crystal; symmetry; case; functional; remark; result
CdSn3O4; P3m1; on the lattice of CdZn3O4; GGA-PBEsol; -; "mean nearest-neighbor separation 2.080 Å; average distance from the Sn site to its 4 nearest neighbors 2.119 Å"
Ba2Sn; Pnma; +4.5% uniaxial strain along [001], other dimensions held; GGA-PBE; -; "mean nearest-neighbor separation 3.642 Å; shortest Ba nearest-neighbour distance 3.607 Å; longest Ba–neighbour distance in the first coordination sphere 3.750 Å"
orthorhombic BaPbHf₂O₆; #38; -; GGA-PBE; doubtful; "mean nearest-neighbor separation 2.189 Å; a-axis lattice constant 8.387 Å; b 5.921 Å; c 5.982 Å; average distance from the Hf site to its 6 nearest neighbors 2.105 Å"
trigonal TaHf₂C₂Si; #156; cell parameters taken from TaTi₂C₂Si; GGA-PBEsol; -; "mean nearest-neighbor separation 2.230 Å; average distance from the Hf site to its first coordination shell 2.180 Å"
CoPdSi2; P21/m; +1.2% shear strain between [100] and [010]; GGA-PBE; -; "mean nearest-neighbor separation 2.324 Å; shortest Pd nearest-neighbour distance 2.447 Å; longest Pd–neighbour distance in the first coordination sphere 2.894 Å"
face-centered cubic Li; -; +3% biaxial strain parallel to (111), zero out-of-plane strain; GGA-PBEsol; -; "mean nearest-neighbor separation 3.087 Å; shortest Li nearest-neighbour distance 3.087 Å; longest Li–neighbour distance in the first coordination sphere 3.147 Å"
VSe₂; -; atomically thin sheet; GGA-PBE; -; "mean nearest-neighbor separation 2.495 Å; out-of-plane distance between the outermost atoms 3.151 Å; a-axis lattice constant 3.351 Å; average distance from the V site to its 6 nearest neighbors 2.495 Å"
trigonal Pb₅Ge₁₁; #156; +3% biaxial strain parallel to (0001), zero out-of-plane strain; r²SCAN; -; "mean nearest-neighbor separation 2.630 Å; shortest Pb nearest-neighbour distance 2.729 Å; longest Pb–neighbour distance in the first coordination sphere 2.783 Å"
CuPt-ordered Ga₀.₅Al₀.₅As; -; +3.6% axial strain along [0001] at fixed cross-section; GGA-PBEsol; -; "mean nearest-neighbor separation 2.483 Å; shortest Ga nearest-neighbour distance 2.486 Å; longest Ga–neighbour distance in the first coordination sphere 2.524 Å"
matlockite-type SrFBr; -; -3% axial strain along [110] at fixed cross-section; GGA-PBE; -; "mean nearest-neighbor separation 2.738 Å; shortest F nearest-neighbour distance 2.518 Å; longest F–neighbour distance in the first coordination sphere 2.518 Å"
monoclinic GeO₂; #15; +1% biaxial strain parallel to (001), zero out-of-plane strain; GGA-PBEsol; -; "mean nearest-neighbor separation 1.738 Å; shortest O nearest-neighbour distance 1.723 Å; longest O–neighbour distance in the first coordination sphere 1.758 Å"
hexagonal NaZnP; #186; cell parameters taken from NaSnP; GGA-PBEsol; -; "mean nearest-neighbor separation 2.498 Å; average distance from the Zn site to its 3 nearest neighbors 2.244 Å"
FeAlNP; P3m1; on the lattice of FeAlNAs; GGA-PBE; -; "mean nearest-neighbor separation 2.053 Å; average distance from the P site to its 4 nearest neighbors 2.389 Å"
monoclinic PdSeO₄; #15; +1.2% shear, axes [100] and [010]; GGA-PBEsol; -; "mean nearest-neighbor separation 1.741 Å; shortest O nearest-neighbour distance 1.689 Å; longest O–neighbour distance in the first coordination sphere 1.695 Å"
orthorhombic CoNiGe₂; #31; cell parameters taken from CoNiSi₂; GGA-PBE; -; "mean nearest-neighbor separation 2.271 Å; average distance from the Ge site to its 8 nearest neighbors 2.419 Å"
Mg2PI; R3m; on the lattice of Mg2PBr; PBE+D3(BJ); -; "mean nearest-neighbor separation 2.494 Å; average distance from the I site to its 3 nearest neighbors 2.831 Å"